Relaxed structures from a DFT study of In on Ta's site at the 1/2⟨111⟩ 71° mixed dislocation in Ta (Im-3m)

They can include metastable forms and reference structures, such as a clean host or a free molecule. Learned potentials proposed many of the starting structures, and made any amorphous part.

The defect in the dipole's cell (InTa413), relaxed in PBEsol with the first 231 atoms held:
414
Lattice="30.8487 0 -0.4737 1.2608 27.9065 0.4453 0 0 8.5265" pbc="T T T"
Ta 14.874 15.332 0.028
Ta 7.152 10.682 0.148
Ta 10.999 13.112 0.087
Ta 7.092 15.407 0.147
Ta 19.155 22.257 0.098
Ta 10.897 8.396 0.165
Ta 3.28 12.8 0.208
Ta 23.549 24.294 0.231
Ta 4.018 3.467 0.433
Ta 8.194 5.916 0.442
Ta 27.9 21.998 0.473
Ta 8.321 1.388 0.553
Ta 12.544 3.618 0.685
Ta 25.194 19.517 0.75
Ta 13.573 13.009 0.996
Ta 13.613 17.757 0.997
Ta 17.624 19.985 0.979
Ta 9.647 20.142 1.04
Ta 5.534 22.376 1.026
Ta 13.698 22.417 1.038
Ta 1.227 24.447 0.955
Ta 9.606 24.735 1.019
Ta 5.402 26.893 0.951
Ta 6.077 8.172 1.098
Ta 9.707 10.812 1.052
Ta 5.829 12.969 1.112
Ta 9.69 15.467 1.05
Ta 5.74 17.719 1.105
Ta 21.946 22.139 1.067
Ta 17.883 24.565 1.094
Ta 13.751 26.983 1.077
Ta 1.963 15.114 1.179
Ta 1.703 19.909 1.154
Ta 26.382 24.253 1.28
Ta 2.677 1.157 1.415
Ta 6.875 3.611 1.431
Ta 30.835 22.162 1.491
Ta 11.108 1.388 1.567
Ta 11.217 5.923 1.664
Ta 31.465 17.425 1.678
Ta 27.564 19.526 1.82
Ta 8.526 8.387 1.937
Ta 16.213 17.662 1.913
Ta 20.225 19.872 1.871
Ta 4.061 24.584 1.924
Ta 8.203 26.988 1.936
Ta 12.26 10.707 1.957
Ta 8.401 13.1 2.016
Ta 12.291 15.434 1.957
Ta 8.356 17.796 2.011
Ta 4.319 20.026 2.043
Ta 12.322 20.127 1.968
Ta 16.417 22.349 1.992
Ta 8.263 22.433 1.974
Ta 12.353 24.729 1.994
Ta 4.626 10.489 2.079
Ta 4.515 15.278 2.082
Ta 24.877 21.99 2.094
Ta 20.705 24.43 2.068
Ta 16.543 26.885 2.065
Ta 5.258 5.752 2.266
Ta 29.218 24.302 2.327
Ta 5.515 1.293 2.397
Ta 9.711 3.66 2.478
Ta 13.907 1.295 2.568
Ta 22.75 19.713 2.738
Ta 30.013 19.743 2.659
Ta 2.568 26.757 2.815
Ta 10.998 13.112 2.929
Ta 14.874 15.332 2.871
Ta 10.988 17.809 2.925
Ta 14.983 20.069 2.899
Ta 2.786 22.284 2.927
Ta 19.155 22.257 2.94
Ta 10.982 22.448 2.926
Ta 6.848 24.683 2.892
Ta 10.978 27.022 2.926
Ta 10.897 8.396 3.007
Ta 7.152 10.682 2.99
Ta 7.092 15.407 2.989
Ta 3.157 17.596 3.046
Ta 6.974 20.103 2.959
Ta 15.106 24.668 2.965
Ta 3.28 12.8 3.051
Ta 23.549 24.294 3.073
Ta 4.018 3.467 3.275
Ta 8.194 5.916 3.284
Ta 27.9 21.998 3.315
Ta 8.321 1.388 3.396
Ta 12.544 3.618 3.527
Ta 25.193 19.517 3.592
Ta 13.573 13.009 3.838
Ta 13.613 17.757 3.839
Ta 17.624 19.985 3.821
Ta 1.227 24.447 3.798
Ta 5.402 26.893 3.793
Ta 6.078 8.172 3.94
Ta 9.707 10.812 3.894
Ta 9.69 15.466 3.893
Ta 5.74 17.719 3.947
Ta 9.647 20.142 3.882
Ta 21.946 22.139 3.909
Ta 5.534 22.376 3.869
Ta 13.698 22.417 3.88
Ta 17.883 24.565 3.937
Ta 9.606 24.735 3.861
Ta 13.751 26.983 3.919
Ta 5.829 12.969 3.954
Ta 1.963 15.114 4.021
Ta 1.703 19.909 3.996
Ta 26.382 24.253 4.122
Ta 2.677 1.157 4.257
Ta 6.875 3.611 4.273
Ta 30.835 22.162 4.333
Ta 11.108 1.388 4.409
Ta 11.216 5.923 4.506
Ta 31.465 17.425 4.52
Ta 27.564 19.526 4.662
Ta 20.225 19.872 4.714
Ta 8.527 8.387 4.779
Ta 12.26 10.707 4.799
Ta 12.291 15.434 4.799
Ta 16.213 17.662 4.755
Ta 12.322 20.127 4.81
Ta 16.417 22.349 4.834
Ta 8.263 22.433 4.816
Ta 4.061 24.584 4.767
Ta 12.353 24.729 4.836
Ta 8.203 26.988 4.778
Ta 4.626 10.489 4.921
Ta 8.401 13.1 4.858
Ta 4.515 15.278 4.924
Ta 8.356 17.796 4.853
Ta 4.319 20.026 4.885
Ta 24.877 21.99 4.937
Ta 20.705 24.43 4.911
Ta 16.543 26.885 4.907
Ta 5.258 5.752 5.108
Ta 5.515 1.293 5.239
Ta 29.218 24.302 5.169
Ta 9.711 3.66 5.32
Ta 13.907 1.295 5.41
Ta 30.013 19.743 5.501
Ta 22.75 19.713 5.581
Ta 14.874 15.332 5.713
Ta 14.984 20.069 5.741
Ta 6.848 24.683 5.734
Ta 2.568 26.757 5.657
Ta 10.897 8.396 5.849
Ta 7.152 10.682 5.833
Ta 10.999 13.113 5.771
Ta 7.092 15.407 5.831
Ta 10.988 17.809 5.767
Ta 6.974 20.103 5.801
Ta 2.786 22.284 5.769
Ta 19.155 22.257 5.782
Ta 10.982 22.448 5.768
Ta 15.106 24.668 5.807
Ta 10.978 27.022 5.768
Ta 3.28 12.8 5.893
Ta 3.157 17.596 5.889
Ta 23.549 24.295 5.915
Ta 4.018 3.467 6.117
Ta 8.194 5.916 6.127
Ta 8.321 1.388 6.238
Ta 27.899 21.998 6.158
Ta 12.544 3.618 6.369
Ta 25.194 19.517 6.434
Ta 1.227 24.447 6.64
Ta 5.402 26.893 6.635
Ta 9.707 10.812 6.736
Ta 13.573 13.009 6.68
Ta 9.69 15.467 6.735
Ta 13.613 17.757 6.681
Ta 17.624 19.985 6.663
Ta 9.647 20.142 6.724
Ta 5.534 22.376 6.711
Ta 13.698 22.417 6.722
Ta 9.606 24.735 6.703
Ta 6.077 8.172 6.782
Ta 5.829 12.969 6.796
Ta 5.74 17.719 6.789
Ta 1.703 19.909 6.838
Ta 21.946 22.139 6.751
Ta 17.883 24.565 6.779
Ta 13.751 26.983 6.761
Ta 1.963 15.114 6.864
Ta 26.382 24.253 6.964
Ta 2.677 1.157 7.099
Ta 6.875 3.611 7.115
Ta 30.835 22.162 7.175
Ta 11.108 1.388 7.251
Ta 11.217 5.923 7.347
Ta 31.465 17.425 7.362
Ta 27.564 19.526 7.504
Ta 8.527 8.387 7.621
Ta 12.26 10.707 7.641
Ta 12.291 15.434 7.642
Ta 16.213 17.662 7.598
Ta 20.225 19.872 7.555
Ta 4.061 24.584 7.609
Ta 8.203 26.988 7.62
Ta 8.401 13.1 7.7
Ta 8.356 17.796 7.695
Ta 4.319 20.026 7.727
Ta 12.322 20.127 7.653
Ta 16.417 22.349 7.676
Ta 8.263 22.433 7.659
Ta 12.353 24.729 7.678
Ta 16.543 26.885 7.75
Ta 4.626 10.49 7.763
Ta 4.515 15.278 7.767
Ta 24.877 21.99 7.778
Ta 20.705 24.43 7.752
Ta 5.258 5.752 7.95
Ta 29.218 24.303 8.01
Ta 5.515 1.293 8.081
Ta 9.712 3.66 8.162
Ta 13.907 1.295 8.252
Ta 30.014 19.743 8.343
Ta 22.751 19.713 8.422
Ta 2.568 26.757 8.5
Ta 10.988 17.809 8.61
Ta 6.974 20.103 8.643
Ta 14.983 20.069 8.584
Ta 2.786 22.284 8.612
Ta 10.982 22.448 8.611
Ta 6.848 24.683 8.577
Ta 15.106 24.668 8.65
Ta 10.978 27.022 8.611
Ta 3.157 17.596 8.731
Ta 22.347 0.93 -0.16
Ta 18.21 3.351 -0.177
Ta 30.352 10.197 -0.191
Ta 30.265 14.945 -0.2
Ta 26.492 3.17 -0.103
Ta 22.398 5.5 -0.112
Ta 30.554 5.536 -0.113
Ta 26.445 7.776 -0.118
Ta 18.459 7.93 -0.061
Ta 22.48 10.158 -0.07
Ta 26.407 12.459 -0.136
Ta 22.521 14.903 -0.082
Ta 30.693 1.02 -0.037
Ta 14.779 10.532 0.032
Ta 18.659 12.708 -0.023
Ta 3.542 8.005 0.233
Ta 19.36 26.748 0.205
Ta 27.773 26.524 0.36
Ta 16.73 1.161 0.712
Ta 25.11 0.894 0.829
Ta 20.982 3.236 0.792
Ta 25.11 5.469 0.819
Ta 16.943 5.655 0.819
Ta 29.129 7.811 0.795
Ta 25.105 10.106 0.817
Ta 29.001 12.502 0.764
Ta 25.092 14.801 0.827
Ta 28.942 17.232 0.765
Ta 29.245 3.234 0.863
Ta 21.113 7.848 0.851
Ta 17.313 10.376 0.936
Ta 21.215 12.592 0.886
Ta 17.431 15.199 0.942
Ta 21.31 17.38 0.883
Ta 13.337 8.198 1.019
Ta 2.089 10.319 1.183
Ta 22.186 26.615 1.191
Ta 2.46 5.63 1.303
Ta 30.58 26.619 1.36
Ta 19.551 1.028 1.695
Ta 15.39 3.482 1.689
Ta 23.772 7.79 1.745
Ta 27.735 10.117 1.748
Ta 27.693 14.814 1.738
Ta 27.892 0.923 1.818
Ta 23.739 3.19 1.769
Ta 27.824 5.484 1.787
Ta 19.681 5.57 1.772
Ta 19.887 10.251 1.85
Ta 23.803 12.474 1.804
Ta 23.832 17.204 1.797
Ta 15.862 8.041 1.882
Ta 16.118 12.861 1.907
Ta 19.971 15.053 1.852
Ta 0.729 12.636 2.145
Ta 0.927 7.889 2.188
Ta 24.985 26.523 2.19
Ta 1.184 3.33 2.305
Ta 30.266 14.946 2.644
Ta 22.343 0.927 2.681
Ta 26.503 3.154 2.727
Ta 18.21 3.348 2.664
Ta 22.395 5.492 2.722
Ta 30.56 5.538 2.73
Ta 14.145 5.773 2.691
Ta 26.456 7.779 2.717
Ta 30.357 10.195 2.651
Ta 26.417 12.475 2.693
Ta 26.387 17.104 2.704
Ta 30.694 1.018 2.805
Ta 18.439 7.932 2.769
Ta 22.476 10.162 2.763
Ta 18.658 12.715 2.819
Ta 22.518 14.905 2.761
Ta 18.78 17.538 2.822
Ta 14.778 10.532 2.874
Ta 19.363 26.752 3.048
Ta 3.54 8.005 3.077
Ta 27.774 26.524 3.203
Ta 16.73 1.161 3.554
Ta 20.994 3.252 3.639
Ta 25.152 5.403 3.641
Ta 29.111 7.811 3.644
Ta 25.142 10.172 3.639
Ta 29.008 12.507 3.609
Ta 28.941 17.232 3.606
Ta 25.112 0.885 3.674
Ta 29.25 3.23 3.706
Ta 16.937 5.652 3.663
Ta 21.031 7.848 3.671
Ta 21.221 12.576 3.733
Ta 25.093 14.806 3.669
Ta 21.31 17.381 3.726
Ta 17.305 10.379 3.781
Ta 17.431 15.2 3.784
Ta 13.339 8.198 3.859
Ta 2.088 10.32 4.025
Ta 22.185 26.616 4.032
Ta 2.46 5.63 4.145
Ta 30.58 26.62 4.202
Ta 19.55 1.026 4.531
Ta 15.388 3.482 4.532
Ta 23.739 3.183 4.606
Ta 27.835 5.479 4.624
Ta 19.673 5.564 4.609
In 23.775 7.792 4.634
Ta 27.74 10.121 4.586
Ta 23.803 12.489 4.64
Ta 27.692 14.813 4.585
Ta 23.832 17.206 4.641
Ta 27.89 0.926 4.667
Ta 15.865 8.04 4.733
Ta 19.876 10.254 4.685
Ta 16.116 12.864 4.75
Ta 19.974 15.048 4.69
Ta 0.926 7.888 5.025
Ta 0.731 12.638 4.989
Ta 24.985 26.524 5.032
Ta 1.185 3.33 5.148
Ta 22.346 0.921 5.522
Ta 18.207 3.348 5.506
Ta 14.146 5.774 5.533
Ta 30.358 10.2 5.491
Ta 26.4 12.443 5.543
Ta 30.265 14.946 5.485
Ta 26.386 17.103 5.546
Ta 30.693 1.02 5.647
Ta 26.481 3.187 5.576
Ta 22.352 5.431 5.595
Ta 30.561 5.533 5.57
Ta 26.529 7.773 5.587
Ta 18.478 7.929 5.617
Ta 22.447 10.222 5.631
Ta 22.521 14.907 5.601
Ta 14.78 10.534 5.716
Ta 18.653 12.713 5.658
Ta 18.78 17.539 5.664
Ta 3.543 8.005 5.919
Ta 19.36 26.75 5.89
Ta 27.773 26.524 6.045
Ta 16.729 1.159 6.396
Ta 29.002 12.509 6.449
Ta 28.94 17.23 6.449
Ta 25.115 0.89 6.514
Ta 20.971 3.219 6.489
Ta 29.246 3.23 6.548
Ta 25.112 5.462 6.512
Ta 16.937 5.657 6.503
Ta 29.148 7.813 6.492
Ta 21.102 7.85 6.541
Ta 25.11 10.111 6.51
Ta 25.095 14.804 6.51
Ta 17.308 10.374 6.621
Ta 21.206 12.607 6.581
Ta 17.43 15.2 6.624
Ta 21.309 17.38 6.567
Ta 13.341 8.2 6.702
Ta 2.09 10.319 6.867
Ta 22.185 26.615 6.875
Ta 2.461 5.63 6.987
Ta 30.577 26.623 7.044
Ta 19.549 1.024 7.381
Ta 23.741 3.19 7.442
Ta 15.389 3.482 7.374
Ta 19.682 5.568 7.446
Ta 27.73 10.12 7.423
Ta 27.692 14.816 7.422
Ta 27.89 0.926 7.503
Ta 27.824 5.485 7.461
Ta 23.773 7.79 7.52
Ta 19.881 10.249 7.524
Ta 23.801 12.476 7.478
Ta 19.973 15.048 7.536
Ta 23.832 17.205 7.484
Ta 15.866 8.042 7.569
Ta 16.117 12.862 7.594
Ta 0.729 12.635 7.832
Ta 0.927 7.888 7.874
Ta 24.985 26.524 7.875
Ta 1.184 3.33 7.991
Ta 14.146 5.773 8.375
Ta 26.387 17.102 8.388
Ta 18.779 17.539 8.506

The defect in the perfect supercell (InTa215), relaxed in PBEsol with the first 36 atoms held:
216
Lattice="21.4369 0 -0.9474 12.0583 20.8855 0 0 0 8.5265" pbc="T T T"
Ta 8.039 9.283 0
Ta 12.058 11.603 0
Ta 24.117 13.924 0
Ta 20.097 16.244 0
Ta 10.719 9.283 0.947
Ta 6.699 11.603 0.947
Ta 18.757 13.924 0.947
Ta 22.777 16.244 0.947
Ta 9.379 6.962 1.895
Ta 9.379 11.603 1.895
Ta 21.437 13.924 1.895
Ta 21.437 18.565 1.895
Ta 8.039 9.283 2.842
Ta 12.058 11.603 2.842
Ta 24.117 13.924 2.842
Ta 20.097 16.244 2.842
Ta 10.719 9.283 3.79
Ta 6.699 11.603 3.79
Ta 18.757 13.924 3.79
Ta 22.777 16.244 3.79
Ta 9.379 6.962 4.737
Ta 9.379 11.603 4.737
Ta 21.437 13.924 4.737
Ta 21.437 18.565 4.737
Ta 8.039 9.283 5.684
Ta 12.058 11.603 5.684
Ta 24.117 13.924 5.684
Ta 20.097 16.244 5.684
Ta 10.719 9.283 6.632
Ta 6.699 11.603 6.632
Ta 18.757 13.924 6.632
Ta 22.777 16.244 6.632
Ta 9.379 6.962 7.579
Ta 9.379 11.603 7.579
Ta 21.437 13.924 7.579
Ta 21.437 18.565 7.579
Ta 8.041 0 0
Ta 16.072 -0.002 -0.001
Ta 4.012 2.319 0.001
Ta 12.06 2.321 0.005
In 20.097 2.32 0
Ta 8.04 4.642 0
Ta 16.071 4.645 -0.001
Ta 4.025 6.962 0
Ta 12.055 6.964 0.001
Ta 20.098 6.965 0
Ta 16.078 9.284 -0.004
Ta 24.118 9.284 0.003
Ta 20.098 11.603 -0.001
Ta 8.038 13.921 0.001
Ta 16.078 13.922 -0.002
Ta 12.056 16.24 0.001
Ta 28.135 16.243 -0.003
Ta 16.083 18.564 -0.001
Ta 24.116 18.564 0
Ta 10.717 0 0.948
Ta 6.698 2.32 0.942
Ta 14.745 2.322 0.946
Ta 2.686 4.643 0.948
Ta 10.716 4.641 0.948
Ta 6.7 6.963 0.947
Ta 14.733 6.963 0.948
Ta 22.774 6.955 0.944
Ta 18.76 9.287 0.946
Ta 14.737 11.605 0.949
Ta 22.777 11.606 0.946
Ta 10.717 13.924 0.948
Ta 26.795 13.921 0.949
Ta 10.718 18.562 0.947
Ta 18.761 18.563 0.947
Ta 26.791 18.565 0.947
Ta 14.745 20.882 0.948
Ta 18.716 4.707 0.978
Ta 14.737 16.243 0.951
Ta 30.769 20.817 0.985
Ta 13.396 -0.001 1.895
Ta 1.42 2.317 1.923
Ta 9.38 2.321 1.895
Ta 17.409 2.32 1.898
Ta 5.363 4.646 1.893
Ta 13.395 4.644 1.894
Ta 21.44 4.646 1.887
Ta 17.406 6.986 1.905
Ta 5.361 9.284 1.894
Ta 13.396 9.286 1.894
Ta 21.438 9.284 1.892
Ta 17.416 11.605 1.893
Ta 25.456 11.603 1.894
Ta 13.397 13.922 1.895
Ta 9.379 16.24 1.896
Ta 17.419 16.243 1.895
Ta 25.455 16.241 1.894
Ta 29.461 18.541 1.907
Ta 13.394 18.572 1.89
Ta 17.422 20.879 1.893
Ta 8.042 -0.001 2.842
Ta 16.081 0.002 2.838
Ta 4.047 2.32 2.849
Ta 12.056 2.321 2.84
Ta 8.041 4.642 2.842
Ta 16.081 4.638 2.839
Ta 24.111 4.64 2.837
Ta 4.021 6.963 2.841
Ta 12.058 6.964 2.843
Ta 20.099 6.956 2.838
Ta 16.077 9.283 2.844
Ta 24.118 9.284 2.841
Ta 20.097 11.604 2.842
Ta 8.037 13.92 2.842
Ta 16.077 13.926 2.841
Ta 12.057 16.243 2.841
Ta 28.135 16.244 2.845
Ta 16.079 18.563 2.839
Ta 24.116 18.564 2.843
Ta 32.154 18.571 2.84
Ta 12.059 20.877 2.841
Ta 20.098 2.321 2.889
Ta 2.673 0.001 3.784
Ta 10.717 0 3.789
Ta 18.756 0.002 3.803
Ta 6.701 2.32 3.792
Ta 14.727 2.32 3.794
Ta 10.716 4.643 3.788
Ta 18.759 4.641 3.801
Ta 6.7 6.963 3.791
Ta 14.736 6.958 3.792
Ta 22.784 6.973 3.791
Ta 18.761 9.281 3.789
Ta 14.737 11.607 3.791
Ta 22.777 11.605 3.789
Ta 10.717 13.924 3.79
Ta 26.796 13.923 3.789
Ta 14.739 16.244 3.788
Ta 18.758 18.563 3.791
Ta 26.794 18.568 3.793
Ta 13.402 -0.002 4.737
Ta 21.435 0.001 4.725
Ta 1.339 2.319 4.745
Ta 9.379 2.321 4.737
Ta 17.419 2.323 4.728
Ta 5.355 4.643 4.737
Ta 13.401 4.644 4.736
Ta 21.438 4.639 4.723
Ta 17.413 6.973 4.733
Ta 5.361 9.284 4.736
Ta 13.396 9.285 4.738
Ta 21.436 9.281 4.734
Ta 17.418 11.602 4.737
Ta 25.457 11.604 4.738
Ta 13.398 13.925 4.737
Ta 9.38 16.245 4.74
Ta 17.419 16.242 4.736
Ta 25.455 16.243 4.738
Ta 13.402 18.555 4.741
Ta 29.469 18.554 4.735
Ta 17.415 20.883 4.737
Ta 20.096 2.32 5.637
Ta 8.041 -0.001 5.686
Ta 16.083 0.002 5.689
Ta 4.03 2.322 5.679
Ta 12.057 2.321 5.681
Ta 8.04 4.642 5.685
Ta 16.084 4.641 5.69
Ta 24.113 4.639 5.688
Ta 4.021 6.959 5.681
Ta 12.058 6.964 5.683
Ta 20.099 6.956 5.686
Ta 16.077 9.283 5.686
Ta 24.117 9.283 5.681
Ta 20.098 11.603 5.684
Ta 8.039 13.922 5.685
Ta 16.079 13.92 5.683
Ta 12.055 16.246 5.685
Ta 28.135 16.243 5.686
Ta 16.079 18.569 5.682
Ta 24.116 18.564 5.683
Ta 32.154 18.57 5.688
Ta 2.676 0.003 6.635
Ta 10.716 0 6.632
Ta 6.701 2.32 6.633
Ta 14.71 2.322 6.624
Ta 10.715 4.643 6.632
Ta 18.757 4.649 6.633
Ta 6.7 6.963 6.631
Ta 14.737 6.964 6.635
Ta 22.791 6.986 6.619
Ta 18.759 9.284 6.633
Ta 14.739 11.601 6.632
Ta 22.779 11.607 6.632
Ta 10.719 13.923 6.631
Ta 26.796 13.925 6.632
Ta 14.739 16.244 6.63
Ta 18.758 18.563 6.63
Ta 26.795 18.564 6.633
Ta 30.813 20.881 6.639
Ta 17.337 2.325 7.55
Ta 21.484 4.709 7.541
Ta 5.363 -0.002 7.579
Ta 1.349 2.321 7.575
Ta 9.378 2.321 7.579
Ta 5.362 4.643 7.579
Ta 13.394 4.648 7.58
Ta 17.422 6.955 7.583
Ta 5.361 9.286 7.58
Ta 13.397 9.284 7.579
Ta 21.437 9.287 7.578
Ta 17.418 11.605 7.579
Ta 25.458 11.606 7.577
Ta 13.4 13.922 7.58
Ta 9.377 16.243 7.582
Ta 17.42 16.241 7.58
Ta 25.455 16.244 7.58
Ta 13.41 18.542 7.569
Ta 29.479 18.572 7.582
Ta 25.453 20.882 7.58
Ta 12.1 20.819 8.495
